Simulation summary

formula	symmetry	system	functional	calculated VBM–CBM gap [eV]	observed
orthorhombic TiSnO4	Pnc2	[010] axis strained by -2.4%, remaining dimensions unchanged	HSE03	4.25	-
quartz-type gallium arsenate	-	-	HSE03	4.87	-
trigonal ordered In0.75Ga0.25Se	P3m1	-	HSE06@PBE	0.87	-
NaZn3Al	P6/mmm	on the lattice of NaPt3Al	DFT (PBE)	0.00	-
trigonal ordered AlP0.5Sb0.5	P3m1	-	HSE06@PBE	0.80	-
monoclinic ordered TiNbSi1.25Ge0.75	Pm	uniaxial strain ε = -1.5% along [100]	DFT (PBEsol)	0.00	-
WC-type niobium nitride	-	under 3 GPa pressure	r2SCAN meta-GGA	0.00	NbN (phase not stated) at ambient pressure: band gap 0 eV (a metal, no gap)
monoclinic ordered Sn0.5Ge0.25Si0.25O2	P2/m	-	MS2	1.86	-
orthorhombic ordered Cs0.75Rb0.25F	Cmmm	[100] axis strained by +1.5%, remaining dimensions unchanged	DFT-LDA	4.82	-
monoclinic lithium niobate	Cc	under 12 GPa pressure	PBE0@PBE	6.28	LiNbO3 (R3c) at ambient pressure: optical gap 3.78 eV
cubic barium aluminum niobate	Fm-3m	-	GW (G0W0 from PBEsol)	4.63	-
Mg3SeTe2	P3m1	+0.5% biaxial strain in the (0001) plane	GW (G0W0 from PBE)	3.10	-